formula & symmetry & case & method & adsorption energy of whole H2O in r2SCAN [eV] \\
\hline
Pt$_2$NiCo (102) & P4/mmm, #123 & - & DFT (r2SCAN) & -0.64 \\
Tl$_5$Pd$_{19}$ (116) & P4/mmm, #123 & - & DFT (r2SCAN) & -0.42 \\
AuNb$_3$ (001) & P4/mmm, #123 & - & DFT (r2SCAN) & -0.71 \\
NbC & P63/mmc & (10-10) surface & DFT (r2SCAN) & -0.80 \\
MgPt3TlSb & P63/mmc & (0001) surface & DFT (r2SCAN) & -0.91 \\
TlPd$_5$ (001) & Pmm2, #25 & - & DFT (r2SCAN) & -0.43 \\
Pt$_3$Si (151) & Cmcm, #63 & - & DFT (r2SCAN) & -0.44 \\
Ac2Pd5Au & P4/mmm & (112) surface & DFT (r2SCAN) & -0.96 \\
Cd$_4$Ni (110) & Im$\bar{3}$m, #229 & - & DFT (r2SCAN) & -0.26 \\
Ga$_4$Cu$_3$Se$_8$ (100) & Pm, #6 & - & DFT (r2SCAN) & -0.43 \\
Pt$_8$Ni$_3$Co$_3$ (001) & C2/m, #12 & - & DFT (r2SCAN) & -0.27 \\
Au$_2$Ta$_2$TiC$_2$ (0001) & R$\bar{3}$m, #166 & - & DFT (r2SCAN) & -0.32 \\
Ni3PtGe4 & Pm & (011) surface & DFT (r2SCAN) & -0.26 \\
Sc$_4$SeS$_4$ (001) & I4/m, #87 & - & DFT (r2SCAN) & -0.83 \\
Ir$_7$Mg$_4$Ge$_6$ (111) & Im$\bar{3}$m, #229 & - & DFT (r2SCAN) & -0.81 \\
Nb$_2$Ta$_2$C$_3$As$_2$ (0001) & P$\bar{3}$m1, #164 & - & DFT (r2SCAN) & -0.19 \\
IrRhRuMgGeSi (001) & Pnma, #62 & - & DFT (r2SCAN) & -0.78 \\
nickel nitride (010) & Cmmm, #65 & - & DFT (r2SCAN) & -0.31 \\
Zn8FeGa3O9N3 & P1 & (010) surface & DFT (r2SCAN) & -1.21 \\
Au$_2$TaTi$_2$B$_4$ (0001) & P$\bar{3}$m1, #164 & - & DFT (r2SCAN) & -0.27 \\
ScHf$_2$Ge$_4$VSe$_{12}$ (0001) & P3, #143 & - & DFT (r2SCAN) & -0.09 \\
BaFe4Sb12 & Im-3 & (100) surface & DFT (r2SCAN) & -0.71 \\
Ni$_6$TaTe$_2$ (001) & I4mm, #107 & - & DFT (r2SCAN) & -0.29 \\
Hf$_5$N$_6$ (0001) & P$\bar{3}$m1, #164 & - & DFT (r2SCAN) & -0.49 \\